- IrCoAl2 (P4/mmm), +1% biaxial strain in the (001) plane: PET-OMat-S (machine-learned potential) V/N 12.8 Å³ per atom
- CsAgCdSe2 (I-4m2), on the lattice of CsAgCdTe2: mBJ median energy of optical excitations 5.845 eV
- Sr3NiO4 (Pm-3m), on the lattice of Sr3PbO4: r2SCAN (remark: doubtful) average electron effective mass 1.41 mₑ
- beta-cristobalite SiO2 (I-42d), -2.4% biaxial strain in the (100) plane: HSE06 (remark: doubtful: two programs disagree under PBEsol) direction-averaged hole mass mh (harmonic mean) 3.326 mₑ
- Ti8Fe3Ag (P4/mmm): r2SCAN calculated energy band gap 0.00 eV
- Cd5Zn2Se7 (R3m): PET-MAD-S 1.6 (machine-learned potential) V/N 27.0 Å³ per atom
- Sc6Ru3Pd2 (Immm): LDA V/N 17.1 Å³ per atom
- LaAg3Sb2 (P-3m1): SevenNet-l3i5 (machine-learned potential) lowest optical-branch frequency at the BZ center (negative for an imaginary mode) 36.69 cm⁻¹
- Pd2AgGe (P4/mmm), on the lattice of Pd2AgSn: r2SCAN (remark: doubtful: it relaxed to a cell whose proportions differ from the given one's by over 8%) electronic DOS in a window of about ±0.2 eV centered on the Fermi energy 0.600 states/eV per atom, ⟨vF⟩ 4.324 10⁵ m/s
- ScAgSe2 (P-3m1): HSE06 V/N 21.9 Å³ per atom
- N (P6_3/mmc), -2% biaxial strain in the (0001) plane: r²SCAN+D3(BJ) strain energy 1.875 meV per atom, average in-plane stress (σxx + σyy)/2 (tensile > 0) -0.205 GPa
- C2H3As (Cmc2_1): LDA average electron effective mass 0.92 mₑ
- Zr6CrAs2 (P-62m): SevenNet-0 (machine-learned potential) ΔEf -0.59 eV atom⁻¹
- MnAu8Cu2 (C2/m), +1.5% biaxial strain in the (100) plane, other dimensions held: PBEsol average distance from each atom to its closest neighbor 2.732 angstrom, minimum first-shell distance around Au 2.704 angstrom, first-shell Au bond distance (max.) 3.066 angstrom
- Cd3Zn2Te5 (R3m): WC ΔEf -0.29 eV atom⁻¹
- Pt6CoSi7 (P4/mmm): AM05 (remark: doubtful: it includes the strain energy of another functional's geometry) ΔEf -0.35 eV atom⁻¹